Calculated properties

Dy2O3 (Ia-3), interstitial W, in the growth that favours it most, with chemical potentials relative to the elements of 0 eV for W / r2SCAN with HSE06 band edges (remark: a lower state may be missing; the guest's 4f shell is frozen; not checked against measurements) / formation energy with Fermi level at valence band top (charge +2) -0.90 eV / formation energy with Fermi level at valence band top (charge +1) 2.47 eV / formation energy with Fermi level at valence band top (charge 0) 6.71 eV
a-SiO$_2$ with a surface OH coverage of 4.1 per nm², reaction O-H* + Ru(acac)3 → O-Ru(acac)2* + Hacac (Ru(acac)3 = tris(acetylacetonato)ruthenium) at a full inhibitor layer of acetic acid (bound by AcOH + OH* → C2H3O2* + H2O; 3.4 per nm²), 1.45 nm² supercell, gas pressure 10 Pa / transition-state theory on r2SCAN+rVV10 (remark: not checked against measurements; an unconfirmed saddle; crowded by its periodic images; one patch of a glass that a learned potential made; the slab has a lower form; with estimated vibrations) / log10 of the net rate per site in s⁻¹, ignoring competing reactions (150 °C) -19.2 / log10 of the net rate per site in s⁻¹, ignoring competing reactions (250 °C) -16.5 / log10 of the net rate per site in s⁻¹, ignoring competing reactions (350 °C) -14.6
N-for-O substitution at the (010)-plane 180° ferroelectric domain wall in o-phase (Pca2_1) ZrO$_2$, opposite tetragonal-mode signs in the two domains, no polar-layer offset (locally Pbca), q = -1, defect at nonpolar parent coordinates (0.25, 0.25, 0.25), 4-coordinate O site, 54 Å² of DW per defect, DW motion with O crossing the cation plane / HSE06 on r2SCAN+rVV10 geometries (remark: not checked against measurements; uncorrected for its images' field, which can attract the wall) / barrier for the wall to step through the defect (easier direction) 0.778 eV / barrier for the wall to step through the defect (harder direction) 0.789 eV / highest overall climb for the wall to pass the defect (easier direction) 0.841 eV / highest overall climb for the wall to pass the defect (harder direction) 0.856 eV
amorphous Si$_3$N$_4$ with 4.3 NH$_2$ and 4.3 NH per 100 Å² of surface, bis(ethylcyclopentadienyl)ruthenium adsorbed on a full inhibitor layer of butyltrihydroxysilane (bound by Si(nBu)(OH)3 + NH2* → SiC4H11O3* + NH3; 3.4 per nm²), supercell area of 1.16 nm² / transition-state theory on ωB97M-V//r2SCAN+rVV10 (remark: not checked against measurements; one patch of a glass that a learned potential made; the slab has a lower form; with estimated vibrations) / Arrhenius activation energy of molecular desorption (250 °C) 1.02 eV / log10 of the rate constant of molecular desorption in s⁻¹ (150 °C) 6.1 / log10 of the rate constant of molecular desorption in s⁻¹ (250 °C) 8.5 / log10 of the rate constant of molecular desorption in s⁻¹ (350 °C) 10.0
cyclo[C(CH$_2$CH$_2$)CHCHCHCH](ads) + O(ads) → cyclo[C(CHCH$_2$)CHCHCHCH](ads) + OH(ads) on Ru(10$\bar{1}$1) / rev-vdW-DF2 (remark: this method missed its lab check; only an estimate, as no saddle converged) / activation barrier from the separately adsorbed reactants 1.11 eV
amorphous Ga2O3, Ga atom (neighbours O at 1.85, 1.85 and 1.92 Å; H at 1.54 Å; nearest metal Ga at 2.97 Å; 1.54 Å from the defect) at interstitial H (charge -1; as H on metal; nearest metals Ga at 1.5 Å, Ga at 2.7 Å, Ga at 2.9 Å, Ga at 3.1 Å and Ga at 3.4 Å) / HSE06 on r2SCAN geometries (remark: such values missed their lab check; a learned potential made the glass; usually not the lowest form at this charge) / quadrupole coupling C_Q of ⁷¹Ga -30.6 MHz / field-gradient asymmetry η 0.65
TiSi$_2$ (Fddd), C54 structure, axes b < a < c, in compression along [010], other stresses relaxed / r2SCAN meta-GGA / distance between the Si-Si neighbours that the load stretches most (at 10% compressive strain) 2.738 Å / distance between the Si-Si neighbours that the load stretches most (at 12% compressive strain) 2.781 Å
neutral Al atom interacting with a neutral Co atom in vacuum, lowest-lying electronic state obtained / scalar-relativistic r2SCAN / highest occupied orbital energy (1.6 Å apart) -4.31 eV / highest occupied orbital energy (1.8 Å apart) -4.31 eV / highest occupied orbital energy (2 Å apart) -4.10 eV
one Sc atom on free-standing monolayer 1H-TaS2 with one S vacancy in the upper face, where it lands from below / rev-vdW-DF2 (remark: the same calculation in r2SCAN+rVV10 missed its lab check) / height above the sheet's mid-plane -2.68 Å
HF* → F* + H* on hexagonal MoSi$_2$(10$\bar{1}$1) (Si-terminated) / rev-vdW-DF2 (remark: this method missed its lab check) / activation barrier from the adsorbed reactant 0.37 eV / energy of the transition state relative to the gas-phase reactant 0.13 eV
layered h-AlN (constrained flat) doped with 2.08 cat.% Mg and with O on 2.08% of the anion sites, zero stress, one Al$_{47}$MgN$_{47}$O special quasirandom structure (SQS) / HSE06 on r2SCAN+rVV10 geometries (remark: this method missed its lab check) / calculated band gap (counting any defect levels) 4.70 eV
gas-phase dissociation Zr(CH2tBu)Cl3⁺ (rearranged) → ZrCl3⁺ + CH2tBu / ωB97M-V//ωB97X-D3(BJ) (remark: not checked against measurements) / dissociation energy at 0 K 2.09 eV
Si(100)-2×1:H, with a single H on every dimer atom, reaction H2 → H* + H* (opening one of the surface's Si-Si bonds), supercell area of 1.18 nm² / rev-vdW-DF2//r2SCAN+rVV10 (remark: r2SCAN+rVV10 missed its lab check on barriers) / activation barrier (from the adsorbed state) 2.47 eV / transition-state energy (relative to the separated reactants) 2.42 eV
the reaction WO* → W* + O* on Si-terminated tetragonal WSi2(112) / harmonic transition-state theory on RPBE//rev-vdW-DF2 (remark: the surface itself rearranges; the saddle has no imaginary mode on a rigid slab; a much lower path may exist) / log10 of the backward rate constant in s⁻¹ (300 °C, per site at unit coverages) 5.5
neutral F atom interacting with a neutral Y atom in vacuum, zero of energy at infinitely separated atoms, lowest electronic state obtained / scalar-relativistic CCSD(T) (remark: not checked against measurements) / interaction energy (1 Å apart) 47.70 eV / interaction energy (1.1 Å apart) 27.62 eV / interaction energy (1.2 Å apart) 14.93 eV / interaction energy (1.3 Å apart) 6.578 eV / interaction energy (1.4 Å apart) 1.027 eV / interaction energy (1.5 Å apart) -2.587 eV
H interstitial near the Si$_3$N$_4$–Si(001) interface, on the a-Si$_3$N$_4$ side, 1.5 Å from interface 1, bonds: 1 N at charge +1, 1 Si at charge -1 / HISS (remark: one site in one model; shallow levels aren't counted) / stable charge with the Fermi level at the VBM of Si 1 e / stable charge with the Fermi level at the CBM of Si -1 e
F2 adsorbed on amorphous Al2O3 with 7.2 F per nm², coverage 0.90 per nm², intact / r2SCAN+rVV10 (remark: one small patch, and a learned potential made the glass; the surface is metastable, as it has a lower form; at best metastable, as a reacted form is lower in r2SCAN+rVV10) / deformation energy of the surface 0.05 eV / deformation energy of the adsorbate 0.05 eV / interaction energy of the deformed adsorbate and surface -0.46 eV / nonlocal dispersion term of the adsorption energy -0.10 eV / zero-point energy change on adsorption 0.02 eV / highest harmonic wavenumber of the adsorbate 755 cm-1
wurtzite-structure GaN with 50% of its cation sites occupied by Sc, (0001) layer biaxially strained by -3%, one quasi-random Ga$_{24}$Sc$_{24}$N$_{48}$ structure, one polar domain / r2SCAN+rVV10 (remark: this method missed its lab check) / piezoelectric constant d33,f of a clamped film (along its normal) 5.90 pm/V
wurtzite CdSe (P6$_3$mc), interstitial molybdenum / r2SCAN+rVV10 with HSE06 band edges (remark: a lower state may be missing; a further charge may be stable) / highest stable charge 3 e / lowest stable charge 0.00 e
D019 MoIr$_3$ / r2SCAN meta-GGA / lattice constant a 5.503 Å / lattice constant c 4.388 Å; vs experiment: a = 5.487, c = 4.385 Å (MgCd3 type)
Al3Sc (Pm-3m), free-standing 0.93 nm diameter [111] nanowire, 28 atoms per repeat, as Al21Sc7 / RPBE on rescaled r2SCAN geometries (remark: not checked against measurements; run without spin, though it may be magnetic) / excess energy over the bulk crystal (0 K) 0.669 eV/atom / excess energy per nominal surface area (0 K) 1.42 J/m²
amorphous In-Zn oxide (In:Zn = 2:1), O atom (bonded to 2 In and 1 Zn at 1.95 to 2.16 Å), defect-free, quenched sample 1 / LAK on r2SCAN geometries (remark: such values missed their lab check; a learned potential made the glass) / quadrupole coupling C_Q of ¹⁷O 4.74 MHz
zinc-blende AlP (F-43m), N on P's site, neutral / PBEsol (partly with r2SCAN force constants) + T-matrix (remark: not checked against measurements) / resonant phonon-scattering frequency 6.1 THz
polar orthorhombic (Pca21) Hf0.5Zr0.5O2 with Al on 6.25% of the cation sites and W on 3.12% of the cation sites, stress-free, one quasi-random Zr15Hf14Al2WO64 cell / r2SCAN+rVV10 (remark: not checked against measurements) / mean optical permittivity 4.89
adsorbed CH$_3$CH(CH$_3$)CH$_3$ on Al-terminated Al$_3$Ta(110) / rev-vdW-DF2 / C-C bond length within the adsorbate 1.53 Å
product complex of the gas-phase ligand exchange Ir(acac)(CO)2 + SiH2I2 → IrI(CO)2 + SiH2IOC(CH3)(CHC(CH3)(O)), singlet; acac: acetylacetonate / ωB97X-D3(BJ) / Si-O distance (bond that the reaction forms) 1.71 Å / Si-O Mayer bond order (bond that the reaction forms) 1.63
MFM capacitor at V = 0 (film: Pca21 ZrO$_2$ (111), both electrodes: MoN (0001) with Mo termination), t$_{FE}$ = 6 cation layers, MoN (NiAs type) strained to the FE, abrupt interfaces, single domain, P referenced to Fm-3m fluorite / r2SCAN+rVV10 (remark: not checked against measurements; the film became distorted at an interface) / out-of-plane zero-field polarization of the structure in the film's middle (counted from cubic fluorite) 28.4 μC/cm² / electric displacement field in the film's middle 27.7 μC/cm² / out-of-plane strain in the film's middle (relative to the bulk at the same in-plane lattice) 0.1 % / mean out-of-plane polar cation-anion offset in the bulk 0.17 Å
an O vacancy with added N near the interface of amorphous HfO2 on amorphous InGa3Zn2O8, 0.1 Å into the amorphous HfO2 from interface 2 / r2SCAN meta-GGA (remark: one site in one model; the defect moves or rebonds away from this site; a lower structure may be missing; includes a wider rearrangement of the stack; its depth differs with its charge; not checked against measurements) / binding energy (positive if bound) relative to a free N atom (Fermi level at the VBM of amorphous InGa3Zn2O8) 3.94 eV / binding energy (positive if bound) relative to a free N atom (Fermi level at mid-gap of amorphous InGa3Zn2O8) 2.23 eV
amorphous HfO2 with 6.7 OH per nm², reaction MoCl5 → MoCl4* + Cl* at a full inhibitor layer of ethanol (bound by EtOH + OH* → C2H5O* + H2O; 5.9 per nm²), 1.19 nm² cell / HSE06-D3(BJ)//r2SCAN+rVV10 (remark: not checked against measurements; from a constrained structure, not a true saddle; its electronic state is in doubt; one patch of a glass that a learned potential made) / activation barrier (from the adsorbed state) 1.02 eV
CH$_3$CCH$_2$ on the mixed nitrogen/titanium-terminated TiN (100) surface / rev-vdW-DF2 / shortest bond from adsorbate C to surface Ti 2.18 Å / longest C-H bond length within the adsorbate 1.11 Å / longest C-C bond length within the adsorbate 1.51 Å
Al(CH3)Cl2* fragmentation step giving AlCl2* + CH3* on an Cu(111) slab / r2SCAN+rVV10//rev-vdW-DF2 (remark: this method puts whole depositions too far uphill) / reaction energy (each species adsorbed separately) 0.46 eV
Cu$_3$Al (Pmmn), aluminum self-interstitial, hollow-site interstitial rather than dumbbell, minimum-energy such site found, lattice a < b / PBEsol + dilute-defect thermodynamics (remark: not checked against measurements) / effective (Arrhenius) formation energy at 300 °C (stoichiometric crystal) 3.82 eV / effective (Arrhenius) formation energy at 300 °C (0.2 at.% excess Al) 3.53 eV / effective (Arrhenius) formation energy at 300 °C (0.2 at.% excess Cu) 4.11 eV